Computed values

Q: What does r2SCAN give for the (001) face of MnP-type platinum silicide (outermost layer Si, subsurface Pt)?
A: The isotropic part of the surface stress tensor (positive for tension) is 2.0 N/m.

Q: What does r2SCAN give for the (001) face of Fe3B4 (No. 71) (outermost layer Fe, subsurface B)?
A: The isotropic part of the surface stress tensor (positive for tension) is 2.5 N/m.

Q: What does r2SCAN+rVV10 give for the (011) face of PbAsF7 (No. 2) (outermost layer PbF, subsurface F)?
A: The isotropic part of the surface stress tensor (positive for tension) is 0.0 N/m.

Q: What does r2SCAN give for the (111) surface of B2 YIr (Pm-3m) (ending in half a plane of Ir over Y)?
A: The isotropic part of the surface stress tensor (positive for tension) is 1.4 N/m.

Q: What does r2SCAN give for the (20-1) face of BiAg3Y2S6 (No. 12) (outermost layer a half-occupied layer of Ag, subsurface Ag and 3 S)?
A: The isotropic part of the surface stress tensor (positive for tension) is -0.9 N/m.

Q: What does r2SCAN give for the (001) face of Ga3Ru2La2 (No. 2) (outermost layer a half-occupied layer of Ga, subsurface Ru)?
A: The isotropic part of the surface stress tensor (positive for tension) is 1.4 N/m.

Q: What does r2SCAN give for the (001) face of Pd2SrSi2 (No. 139) (outermost layer a half-occupied layer of Sr, subsurface Si)?
A: The isotropic part of the surface stress tensor (positive for tension) is 0.5 N/m.

Task: estimate the r2SCAN+rVV10 result for the (100) face of BaAs3 (No. 12) (outermost layer As, subsurface 2 As).
Answer: isotropic part of the surface stress tensor (positive for tension) 1.1 N/m

Q: What does r2SCAN give for the (100) face of Eu2Ge (No. 62) (outermost layer Eu, subsurface Eu and 2 Ge)?
A: The isotropic part of the surface stress tensor (positive for tension) is 1.2 N/m.

Q: What does r2SCAN give for the (100) face of HfLa2Se5 (No. 62) (outermost layer HfSe, subsurface 2 Se)?
A: The isotropic part of the surface stress tensor (positive for tension) is -0.6 N/m.

Q: What does r2SCAN give for the (101) surface of LaZn4 (Cmcm) (ending in Zn over LaZn2)?
A: The isotropic part of the surface stress tensor (positive for tension) is 0.9 N/m.

Q: What does r2SCAN give for the (111) face of B2 nickel monoaluminide (outermost layer a half-occupied layer of Ni, subsurface Al)?
A: The isotropic part of the surface stress tensor (positive for tension) is 2.7 N/m.